| crystal | system | functional | remark | overall ESR hyperfine broadening from In, Ga and H nuclei (standard deviation σ) [mT] | standard deviation of the full EPR spectrum due to In, Ga and H hyperfine splittings excluding the largest-contributing nucleus [mT] | spin-density participation ratio normalised to a cell of about 170 atoms |
|---|---|---|---|---|---|---|
| amorphous form of InGaZnO4 | O vacancy holding two H (charge +1; as two H on metals; the missing O was bonded to 3 In and 1 Zn; nearest metals Zn at 1.7 Å, In at 2.3 Å, In at 2.3 Å, In at 2.5 Å and Zn at 3.0 Å) | HSE06 on r2SCAN geometries | not checked against measurements; a learned potential made the glass; the structure isn't a minimum in HSE06; this form is never the stable one in HSE06 | 21.6 | 16.1 | 0.044 |